Simulation summary

α-cristobalite SiO2(101) with 4.9 single silanols per nm², band of the antisymmetric C-H stretch of CH2 bonded to C and Zn (one mode per cell) at the reacting site after the step O-SiMe3* + ZnEt2 → O-ZnEt* + SiMe3Et (earlier: SiMe3(NMe2) binds at O-H and loses NMe2 as HNMe2), 1.6 nm² cell by r2SCAN+rVV10 (remark: the product may have lower forms) → mean length of the stretching bonds 1.097 Å, Cartesian force constant between the bond's two atoms (along the bond) 29.1 eV/Å²